Simulation summary

We ran r2SCAN+rVV10 on B0.53Mg0.47O1.265 glass (remark: a learned potential made the glass) and found that its vibrational specific heat (harmonic, T = 500 K) is 1.18 J/g·K and its vibrational specific heat (harmonic, T = 600 K) is 1.25 J/g·K.
When La0.61Nb0.39O1.89 glass is calculated with r2SCAN+rVV10 (remark: a learned potential made the glass), the vibrational specific heat (harmonic, T = 500 K) is 0.434 J/g·K and the vibrational specific heat (harmonic, T = 600 K) is 0.446 J/g·K.